Simulation summary

AgCu2Bi4 (space group R-3m) (under 3 GPa) was studied in r²SCAN+SOC, where its calculated band gap equals 0.00 eV. Within r²SCAN, Rh5Sn3 (space group Cmmm) (-3.6% biaxial strain parallel to (001), zero out-of-plane strain) (remark: doubtful) is found to have an energy relative to the unstrained cell of 63.27 meV/atom. Y4AsP2Sb (space group Imma) (ordered, space group Imma, 62% unlike pairs) was studied in GGA-PBEsol, where its volume equals 24.2 Å³/atom. Within LDA, In3Se4 (space group R-3m) (-2.4% uniaxial strain parallel to [1-100]) is found to have a calculated band gap of 0.00 eV. Experiment gives In3Se4 (phase not stated) an optical gap of 0.55 eV (approximate, self-doped n-type).